Simulation summary

Calculations on cesium dititanate (C2/m, no. 12) with r²SCAN yield a ⟨V<sub>Bader</sub>⟩(Cs) of 32.7 Å³, a ⟨V<sub>Bader</sub>⟩(Ti) of 7.8 Å³ and a ⟨V<sub>Bader</sub>⟩(O) of 16.1 Å³.
Calculations on KTaTeO6 (P-31c) with r²SCAN yield a computed direct gap E<sub>g</sub>,dir with spin-orbit coupling included of 3.12 eV.
With HSE06, we obtain for Na2DyTmS4 (P2/m) (remark: 4f levels left out) a computed minimum direct energy gap of 3.22 eV.
With r²SCAN, we obtain for NiV<sub>3</sub>Nb<sub>2</sub> (P6<sub>3</sub>/mmc, no. 194) (remark: metallic, and in good metals electrons carry most of the heat) a K/G of 2.63, a longitudinal wave speed c<sub>L</sub> of 6.34 km s⁻¹, a speed of sound (transverse waves) of 3.18 km s⁻¹, an average sound velocity of 3.57 km s⁻¹, a T<sub>D</sub> of 436 K and a glass limit of κ<sub>lat</sub> of 1.2 W m-1 K-1.
With r2SCAN+rVV10, we obtain for GaSr<sub>2</sub>O<sub>3</sub>Br (P4/nmm, no. 129) a ⟨V<sub>Bader</sub>⟩(Sr) of 16.4 Å³, a ⟨V<sub>Bader</sub>⟩(Ga) of 7.7 Å³, a ⟨V<sub>Bader</sub>⟩(O) of 13.8 Å³ and a ⟨V<sub>Bader</sub>⟩(Br) of 33.7 Å³.
Calculations on HfNp<sub>2</sub>UN<sub>4</sub> (P2/m, no. 10) with HSE06 yield a computed E<sub>g</sub> of 0.00 eV.
Calculations on C<sub>8</sub>H<sub>9</sub>NO<sub>3</sub> (P-1, no. 2) with HSE06 yield a computed E<sub>g</sub> of 3.48 eV.
With r2SCAN+U+rVV10, we obtain for V<sub>3</sub>Rb<sub>2</sub>Cl<sub>8</sub> (C2/m, no. 12) a N<sub>v</sub> at 300 K of 9.3e+20 cm^-3, an energy separation to the next valence band of the same spin of 0.06 eV and an absolute energy difference between the majority- and minority-spin VBMs of 0.20 eV.